First-principles data

DFT-PBEsol gives Li2MnTa3O8 (space group R3m) a density of 7.761 g/cm³, a mean distance to the nearest neighbour of 1.996 Å, a lattice constant a of 5.944 Å, a lattice constant c of 15.52 Å and a mean distance from the Ta site to its 6 nearest neighbours of 2.065 Å.

DFT-PBE gives tetragonal Ge3C (space group P-4m2) a density of 5.424 g/cm³, a mean distance to the nearest neighbour of 2.192 Å, a lattice constant a of 3.645 Å, a lattice constant c of 5.298 Å and a mean distance from the C site to its 4 nearest neighbours of 2.123 Å.

DFT-PBEsol predicts that ReO3-type tungsten(VI) oxide (under uniaxial strain of -0.5% in the [110] direction) has a density of 7.021 g/cm³, a mean distance to the nearest neighbour of 1.899 Å, a shortest distance from W to its first shell of neighbours of 1.899 Å, a longest distance from W to its first shell of neighbours of 1.901 Å and a mean transverse strain of 0.172 %. As measured, unstrained WO3 (P21/c) has a density of 7.27 g/cm³.

DFT-r2SCAN predicts that hexagonal Nb3S4 (space group P63/m) has a density of 4.946 g/cm³, a mean distance to the nearest neighbour of 2.479 Å, a lattice constant a of 9.663 Å, a lattice constant c of 3.380 Å and a mean distance from the S site to its first shell of neighbours of 2.543 Å. In the lab, it shows a = 9.583, c = 3.376 Å (hexagonal).

DFT (LDA) predicts that CsPbI2Br (space group Pmmm) (started as P21/m) has a density of 5.399 g/cm³, a mean distance to the nearest neighbour of 3.224 Å, a lattice constant a of 4.420 Å, a lattice constant b of 5.721 Å, a lattice constant c of 8.195 Å and a shortest distance from Pb to another atom of 2.861 Å.

DFT-PBEsol gives InAl2P2As (space group Imm2) a density of 3.722 g/cm³, a mean distance to the nearest neighbour of 2.412 Å, a lattice constant a of 3.999 Å, a lattice constant b of 12.04 Å, a lattice constant c of 5.664 Å and a mean distance from the In site to its 4 nearest neighbours of 2.572 Å.

DFT-PBE gives rhombohedral In2PSb (space group R-3m) a density of 6.339 g/cm³, a mean distance to the nearest neighbour of 2.855 Å, a lattice constant a of 4.000 Å, a lattice constant c of 21.68 Å and a mean distance from the P site to its 6 nearest neighbours of 2.769 Å.

PBE+D3(BJ) predicts that GaB5N4P2 (space group P3m1) has a density of 3.037 g/cm³, a mean distance to the nearest neighbour of 1.671 Å, a lattice constant a of 2.640 Å, a lattice constant c of 21.90 Å and a mean distance from the Ga site to its 3 nearest neighbours of 1.849 Å.

DFT-r2SCAN predicts that rock-salt potassium iodide has a density of 3.116 g/cm³, a mean distance to the nearest neighbour of 3.536 Å, a lattice constant a of 7.073 Å and a mean distance from the K site to its 6 nearest neighbours of 3.536 Å. In experiments on it, the density is 3.13 g/cm³ (theoretical density) and a = 7.052 Å (NaCl structure, x-ray diffraction).

PBE+D3(BJ) gives Ba2PbSnH8 (space group P4mm) a density of 5.388 g/cm³, a mean distance to the nearest neighbour of 2.260 Å, a lattice constant a of 4.259 Å, a lattice constant c of 10.34 Å and a mean distance from the H site to its first shell of neighbours of 2.357 Å.

DFT-PBE gives monoclinic WO2 (tungsten dioxide) (space group P21/c) a density of 11.73 g/cm³, a mean distance to the nearest neighbour of 2.038 Å, a lattice constant a of 4.845 Å, a lattice constant b of 4.560 Å, a lattice constant c of 5.743 Å and a β of the conventional cell of 105.5 °. In experiments on WO2 (P21/c), the density is 10.8 g/cm³ and a = 4.86, c = 2.77 Å (distorted rutile, rutile-type tetragonal cell of distorted structure, on the paper's own axes).

DFT-PBE predicts that tetragonal HfNbSi2O8 (space group I-4m2) has a density of 5.781 g/cm³, a mean distance to the nearest neighbour of 1.721 Å, a lattice constant a of 6.626 Å, a lattice constant c of 5.960 Å and a mean distance from the Nb site to its 8 nearest neighbours of 2.180 Å.

DFT-PBEsol predicts that rhombohedral AgMg (space group R-3m) has a density of 6.066 g/cm³, a mean distance to the nearest neighbour of 2.884 Å, a lattice constant a of 3.014 Å, a lattice constant c of 13.80 Å and a mean distance from the Mg site to its 12 nearest neighbours of 2.949 Å. Experimentally, AgMg (beta', Pm-3m) has a density of 6.033 g/cm³ (single crystal, 300 K).

DFT-PBEsol gives orthorhombic MgGePb2N4 (space group Ama2) a density of 7.707 g/cm³, a mean distance to the nearest neighbour of 2.015 Å, a lattice constant a of 7.460 Å, a lattice constant b of 7.007 Å and a lattice constant c of 9.356 Å.

DFT-PBE gives rhombohedral CrFe3 (space group R-3m) (remark: not the ground state) a density of 8.334 g/cm³, a mean distance to the nearest neighbour of 2.486 Å, a lattice constant a of 2.486 Å, a lattice constant c of 24.52 Å and a mean distance from the Fe site to its 12 nearest neighbours of 2.492 Å.

DFT-PBE predicts that tetragonal Pb2ZrSnO6 (space group P4/mmm) has a density of 8.334 g/cm³, a mean distance to the nearest neighbour of 2.235 Å, a lattice constant a of 4.170 Å, a lattice constant c of 8.253 Å and a mean distance from the Sn site to its 6 nearest neighbours of 2.069 Å.